slab model of the monoclinic HfO₂ (111) surface (P21/c, free-standing, 2 cation layers), H₂O adsorbed on both faces, 4 per 49 Å² on each; LDA on r2SCAN+rVV10 geometries (remark: the same calculation in r2SCAN+rVV10 missed its lab check); surface energy γ (mean of both faces, relative to the crystal and free H2O at 0 K) -0.54 J/m^2; total-energy change on adsorption per H₂O added to the pristine slab (negative if stabilizing) -1.636 eV
free-standing (011) slab of nonpolar orthorhombic (Pbcn) ZrO₂ with 5 cation layers, Miller indices referred to a 5.0 × 5.6 × 5.2 Å cell, clean surface; one-shot HSE06 on r2SCAN+rVV10 orbitals and geometries (remark: not checked against measurements; the Pbcn crystal isn't quite a minimum; it may have no barrier to the lower form; only metastable); surface energy γ (mean of both faces) 1.59 J/m^2; energy with respect to the bulk monoclinic (P21/c) phase 870.6 meV per cation
freestanding (011)-oriented Hf₀.₅Zr₀.₅O₂ thin film 8 cation layers thick, cut from the ferroelectric orthorhombic Pca2_1 phase, polar axis [001], Hf planes alternating with Zr planes, adsorbed F⁻ (positive face) and F on O sites (negative face), each at a coverage of 1 per 37 Å²; r2SCAN on r2SCAN+rVV10 geometries (remark: not checked against measurements); surface energy γ (mean of both faces, relative to the crystal and free HF and H2O at 0 K) 0.95 J/m^2; energy measured from bulk monoclinic (P21/c) and reservoirs of free HF and H₂O at 0 K 331.3 meV per cation; parent-crystal ΔE vs. bulk monoclinic (P21/c) 54.6 meV per cation; vacuum level difference between the polar faces (positive minus negative) 2.04 eV